Simulation summary

Task: estimate the r2SCAN+rVV10 result for Pca2₁ ZrO2 with La on 3.12% and Ta on 3.12% of the cation sites (fully relaxed, single Zr30LaTaO64 SQS).
Answer: effective number of nearest neighbors of O 3.4 and d_mean(O), bond length 2.144 Å

Q: What does LAK on r2SCAN geometries give for an H on metal at interstitial H (charge -1) in amorphous InGaZnO_x (In/Ga/Zn molar ratio 3/2/1) (remark: such values missed their lab check, which had only other elements; a learned potential made the glass; some sites aren't minima in HSE06; some sites include a lasting rearrangement of the glass; most sites probably have a lower form)?
A: The ²H C_Q magnitude (mean of 7 sites) is 0.060 MHz, the minimum magnitude of the ²H quadrupolar coupling constant C_Q over 7 sites is 0.039 MHz, the unsigned quadrupolar coupling C_Q of the ²H nucleus, greatest value among 7 sites is 0.084 MHz and the 1σ width of the distribution of ²H quadrupolar coupling (C_Q) magnitudes over 7 sites is 0.016 MHz.

Task: estimate the transition-state theory on optB88-vdW//r2SCAN+rVV10 (no better than guessing on published processes) result for the initial uptake of MoCl5 after the inhibitor aniline (100 Pa; a layer with a one-molecule gap in each cell wherever it stays) on bare Mo(110) versus dried amorphous SiO2, with strained, exposed Si and 1.4 free OH per nm² (precursor at 10 Pa) (remark: r2SCAN+rVV10 missed its lab check on sticking probabilities; first steps on ideal surfaces, not a film's selectivity; one patch of a glass that a learned potential made; the slab has a lower form; this approach missed its lab check on selectivity; uptake on Mo(110) may be too high; uptake on dried SiO2 is rough).
Answer: log10 of the uptake rate on Mo(110) over that on dried SiO2 (250 °C) 0.1, log10 of the uptake rate on Mo(110) over that on dried SiO2 (400 °C) 0.0 and log10 of the uptake rate on Mo(110) over that on dried SiO2 (550 °C) 0.2

Task: estimate the r2SCAN+rVV10 result for an S atom (bonded to H and C, and to 2 W of the surface) of intact adsorbed MeSH on adsorbate-free W(110) (adsorption density 0.88 nm⁻²) (remark: at best metastable, as a reacted form is lower).
Answer: internuclear distance of the sulfur-hydrogen bond 1.36 Å, internuclear distance of the sulfur-carbon bond 1.82 Å, S(adsorbate)-W(surface) bond distance 2.43 Å and perpendicular height above the outermost heavy atom of the adsorbate-free substrate 2.0 Å

Task: estimate the r2SCAN+rVV10//rev-vdW-DF2 result for Si(CH3)2(OC(CH3)(CHC(CH3)(O)))* dissociation to CH3* + Si(CH3)(OC(CH3)(CHC(CH3)(O)))* on the (0001) facet of cobalt (remark: not checked against measurements; its magnetic state may differ from rev-vdW-DF2's).
Answer: reaction energy with each species adsorbed separately -0.17 eV

Task: estimate the HSE06 on r2SCAN geometries result for an O atom (bonded to 1 In, 1 Ga and 1 Zn; to 1 In, 1 Ga and 2 Zn without the defect; 2.88 Å from the defect) at interstitial H (charge -1; as H on metal; nearest metals Zn at 1.7 Å, Zn at 1.7 Å, Zn at 2.4 Å, Zn at 2.5 Å and Zn at 3.0 Å) in amorphous InGaZnO4 cooled from the melt at 270 K/ps (remark: such values missed their lab check; a learned potential made the glass; usually not the lowest form at this charge).
Answer: electric quadrupole coupling constant C_Q of the O-17 nucleus -4.59 MHz

Task: estimate the DFT-HSE06 result for interstitial H near the interface of SiO2 on Si(001) (model 2) (1.9 Å into the Si from interface 2, bonded to 2 Si at charge +1, bonded to 1 Si at charge -1) (remark: one site in one model; shallow levels aren't counted).
Answer: ground-state charge state in the p-type limit (EF at the Si VBM) 1 e and defect charge state with the Fermi level at the Si conduction band edge -1 e

Task: estimate the HSE06//r2SCAN+rVV10 result for the removal of one surface atom as HfBr4(g) on rearranged form of bare monoclinic HfO2(001), after replacing 2.8 O per nm² by 2 Br each (1.05 nm² cell) (remark: not checked against measurements; a rebuilt layer, which a real surface needn't reach; an upper bound).
Answer: removal energy of the most easily removed site found, with surface species providing any ligands 3.21 eV

Task: estimate the rev-vdW-DF2 result for W_3/Si(100)-(2×1) with each dimer capped by one NH2 and one H, all NH2 groups lying along one side of the row (lowest-energy isomer located, incl. any surface reaction) (remark: the same calculation in r2SCAN+rVV10 missed its lab check; an atom lies within the surface; it reacts with the surface, and a lower structure may well be missing).
Answer: energy per metal atom referenced to the bulk phase of the metal 2.47 eV and Eb = (E_slab + n E_atom − E_cluster/slab)/n 6.27 eV

Q: What does RPBE//r2SCAN+rVV10 give for the etch reaction InF3(s) + Hacac(g) → InF2(acac)(g) + HF(g) of InF3 bulk (space group R-3c) (remark: only r2SCAN+rVV10 has a lab check's verdict)?
A: The overall ΔE per removed atom is 1.32 eV.

Q: What does DFT-r2SCAN give for germanium at the beryllium position in bromellite (BeO)?
A: The QTAIM charge of the Ge atom with the defect in the -4 charge state is -1.36 e.

Q: What does RPBE//rev-vdW-DF2 give for SiH3CH2CHCH2_ad → SiH2CH2CHCH2_ad + H_ad on IrSi (011) (Si-terminated, axes b < a < c) (remark: it probably has a faster way to split)?
A: The Ea,app (from the gas-phase reactant) is 0.29 eV.

Q: What does r2SCAN+rVV10 give for the reaction SiH2Cl2(g) → SiHCl2* + H* (dissociative adsorption) at the two atoms of one dimer (bare Ge and bare Ge) on otherwise Cl-saturated Ge(001)(2×1) (2.56 nm² surface cell)?
A: The Si-Ge internuclear distance across the new bond in the optimized product structure is 2.39 Å and the H-Ge internuclear distance across the new bond in the optimized product structure is 1.53 Å.

Q: What does r2SCAN-D4//ωB97X-D3(BJ) give for the gas-phase dissociative ionization e⁻ + SnCl3(OSiMe3) → SnCl2(OSiMe3)⁺ (rearranged) + Cl + 2 e⁻ (remark: not checked against measurements)?
A: The thermochemical reaction threshold ΔE(0 K) is 10.40 eV.

Task: estimate the r2SCAN+rVV10 result for a surface Ru atom (bonded to 9 Ru, and to W of the adsorbate; 0.2 Å above the adsorbate-free surface's top heavy atom) beside the adsorbed product of the step WF5* → WF4* + F* (earlier: WF6 dissociates at its bond to F) on adsorbate-free Ru(0001) (adsorption density 0.99 nm⁻²) (remark: the product may have lower forms).
Answer: shortest Ru–Ru bond 2.64 Å, longest Ru-Ru bond distance 2.78 Å and Ru(surface)-W(adsorbate) bond distance 2.28 Å

Q: What does r2SCAN+rVV10 give for an unsupported 5-cation-layer (111) slab cleaved from ferroelectric o-ZrO2 (Pca21) (polar axis ∥ c, adsorbate-free) (remark: not checked against measurements)?
A: The bulk-normalized polar displacement at the slab center (component along the bulk polarization) is 77 %, the in-plane polar displacement of cations relative to anions at the film centre (magnitude) is 0.223 Å and the polar shift of the cation sublattice against the anion sublattice at the slab center, toward the positive face is 0.070 Å.

Task: estimate the DFT-HSE06 result for arsenic at the oxygen position in B1 MgO.
Answer: nearest-neighbor As-Mg distance (charge state +1) 2.36 Å, As dopant offset from the lattice site at q = +1 0.00 Å, nearest-neighbor As-Mg distance (charge state 0) 2.33 Å and As dopant offset from the lattice site at q = 0 0.01 Å

Q: What does RPBE//r2SCAN+rVV10 give for the reaction Ti(tfac)* + Htfac(g) → Ti(tfac)2* + H* (on O) (tfac = trifluoroacetylacetonate) at a top Ti atom (originally bonded to 5 O) on clean rutile TiO2(110) surface (1.15 nm² surface cell) (remark: not checked against measurements; a state may be metastable; sensitive to the slab's thickness)?
A: The reaction energy for uptake of the ligand is 1.28 eV.

Q: What does CCSD(T)//ωB97X-D3(BJ) give for gaseous SiCl2Br (name: bromodichlorosilyl radical)?
A: The adiabatic ionization potential is 7.74 eV.

Task: estimate the r2SCAN+rVV10 result for an unsupported 6-cation-layer (001) slab cleaved from ferroelectric o-Hf0.5Zr0.5O2 (Pca21) (clean slab, c as the polar axis, Hf layers alternating with Zr layers, sides named by the initial, as-cut polarization) (remark: not checked against measurements; the film left that phase as it relaxed, and what it became depends on the search).
Answer: mean QTAIM charge of the cations in cation plane 1 from the surface at the positive end of the polarization 2.59 e, mean QTAIM charge of the cations in cation plane 2 from the surface at the positive end of the polarization 2.64 e, mean QTAIM charge of the cations in cation plane 3 from the surface at the positive end of the polarization 2.66 e, mean QTAIM charge of the cations in cation plane 4 from the surface at the positive end of the polarization 2.66 e, mean QTAIM charge of the cations in cation plane 5 from the surface at the positive end of the polarization 2.66 e and mean QTAIM charge of the cations in cation plane 6 from the surface at the positive end of the polarization 2.60 e

Q: What does DFT-r2SCAN give for titanium at the silicon position in beta-Si3N4 (space group #176) (total spin moment of 0 μB in the 0 charge state and 1 μB in the -1 charge state) (remark: such values missed their lab check)?
A: The reorganization energy in charge state 0, from the optimized geometry of charge state -1 is 0.73 eV, the Huang–Rhys factor S for relaxation in charge state 0 from the geometry of charge state -1 is 10, the ħω_eff, charge state q = 0, along the 0/-1 configuration coordinate is 61 meV, the reorganization energy in charge state -1, from the optimized geometry of charge state 0 is 0.70 eV, the Huang–Rhys factor S for relaxation in charge state -1 from the geometry of charge state 0 is 10 and the ħω_eff, charge state q = -1, along the 0/-1 configuration coordinate is 58 meV.

Q: What does r2SCAN-D4//rev-vdW-DF2 give for solid Zn(C14H24N)(Et) (C14H24N has SMILES Cc1c(C)c(C)[c-](CCCN(C)C)c1C) (molecular crystal, space group Pna21, 4 formula units per primitive cell) (remark: the same calculation in rev-vdW-DF2 missed its lab check on differences between like compounds; the molecule's bonding changes as it leaves the crystal)?
A: The static sublimation energy without vibrational contributions is 109.2 kJ mol⁻¹, the estimated sublimation enthalpy ΔH_sub at 298 K (static ΔE_sub − 2RT) is 104.2 kJ mol⁻¹ and the change in D4 dispersion energy on sublimation (static, gas minus crystal) is 66.7 kJ mol⁻¹.

Q: What does r2SCAN+rVV10 give for a Si dangling bond (backed by two O and one Si) near the interface of SiO2 on Si0.75Ge0.25(110) strained to Si (1.4 Å into the amorphous SiO2 from interface 1, total charge 0, reaction: Si• + NH3 → Si-NH2 + H) (remark: one path at one site in one model; the released atom ends up bonded, not free; an end point may not be fully relaxed; the path dips below its end; not checked against measurements)?
A: The energy change of the reaction (products minus reactants) is -0.48 eV.

Task: estimate the DFT-PBEsol result for the Σ41 (338)[1-10] symmetric tilt grain boundary in bcc Mo (remark: not checked against measurements).
Answer: interfacial work of separation 4.98 J/m^2

Task: estimate the harmonic transition-state theory on r2SCAN+rVV10//rev-vdW-DF2 result for the reaction Al(iPr-amd)I2* → AlI2* + iPr-amd* on Al/Co-terminated CoAl(110) (iPr-amd: N,N'-diisopropylacetamidinate) (remark: the same calculation in rev-vdW-DF2 missed its lab check on barriers; only an estimate, as no saddle converged; the slab's lower magnetic state isn't used; further bonds break past the saddle).
Answer: log10 of the reactive sticking probability at 300 °C -6.8

Task: estimate the rev-vdW-DF2//r2SCAN+rVV10 result for the reaction MoO2Cl2 → MoO2Cl* + Cl* at a full inhibitor layer of 3-hexyne (bound by hexyne → C6H9* + ½ H2; 3.0 per nm²), less one molecule per cell, on clean platinum (111) surface (1.67 nm² supercell) (remark: not checked against measurements; from a constrained structure, not a true saddle).
Answer: apparent barrier (transition state vs. separated reactants) -0.93 eV, reaction barrier from the adsorbed state 0.19 eV and ΔETS = ETS(with inhibitor) − ETS(without inhibitor), best site on each surface 0.16 eV

Task: estimate the DFT-r2SCAN result for an O atom (bonded to 3 In and 1 Zn; 2.63 Å from the defect) at an O vacancy (charge +2; the missing O was bonded to 3 In; nearest metals In at 2.2 Å, In at 2.5 Å, Ga at 2.7 Å, Zn at 2.7 Å and Zn at 2.8 Å) in amorphous In-Ga-Zn oxide (In:Ga:Zn = 2:1:1) (remark: such values missed their lab check; a learned potential made the glass; includes a lasting rearrangement of the glass).
Answer: electric quadrupole coupling constant C_Q of the O-17 nucleus -3.11 MHz and asymmetry parameter η of the electric field gradient tensor 0.89

Task: estimate the DFT-r2SCAN result for the fcc Ir(111) / 6.9 C atoms per nm² / fcc Ir(111) junction (listed from the bottom up, close-packed rows parallel, the two leads aligned) (remark: this method missed its lab check; an idealized interface).
Answer: W_sep at the weakest cut 3.53 J/m^2

Q: What does transition-state theory on rev-vdW-DF2//r2SCAN+rVV10 give for the reaction O-H* + SiMe(OMe)3 → O-SiMe(OMe)2* + MeOH (first ligand exchange) on α-cristobalite SiO2(101) with 4.9 single Si-OH groups per nm² (1.63 nm² surface cell) (remark: r2SCAN+rVV10 missed its lab check on barriers; a higher saddle may lie on the way)?
A: The log k (base 10, s⁻¹) referenced to the adsorbed state, T = 100 °C is -1.5, the log k (base 10, s⁻¹) referenced to the adsorbed state, T = 200 °C is 1.2, the log k (base 10, s⁻¹) referenced to the adsorbed state, T = 300 °C is 3.0 and the log k (base 10, s⁻¹) referenced to the adsorbed state, T = 400 °C is 4.2.

Q: What does PBEsol ΔSCF on HSE06 geometries give for an In atom (bonded to 2 O at 2.15 to 2.18 Å and 1 Al at 2.68 Å; 1.3 Å from the defect's centre; 1.1 Å into the amorphous Al2O3 from the interface) at an O vacancy (charge 0; 2.0 Å into the amorphous Al2O3 from the interface) in a stack of amorphous Al2O3 on an amorphous InGaZnO4 substrate (remark: atoms' shifts narrowly missed their lab check; one small model of the interface; includes a wider rearrangement of the stack; the band offset between the layers probably has the wrong sign)?
A: The final-state contribution to the In 3d core-level shift relative to the mean line inside defect-free amorphous InGaZnO4 is -0.05 eV.

Q: What does B3LYP-D4/C-PCM give for the second TS of hydrolytic Si–O bond scission by H2O in aqueous Si(OH)F2-OSiH3 (a molecular model of SiO2) (3 further explicit waters, in pure water, associative path; at this point: H transfer)?
A: The distance between the central Si and the leaving O is 1.659 Å and the modulus of the imaginary frequency ωi is 411 1/cm.

Q: What does r2SCAN+rVV10 give for a wurtzite-phase AlN(0001) film with top and bottom IrAl(110) electrodes shorted together (8 cation planes thick, CsCl-type IrAl strained to fit the film, abrupt single-domain model, polarized from bottom to top, with one N moved from the film's outermost layer into the electrode at the top interface, one per 83 Å², neutral cell, planes counted from the interface that the polarization points away from) (remark: not checked against measurements; the electrode is strained by up to 5.8%)?
A: The mean QTAIM charge of the cations in cation plane 7 is 2.34 e and the mean QTAIM charge of the cations in cation plane 8 is 2.20 e.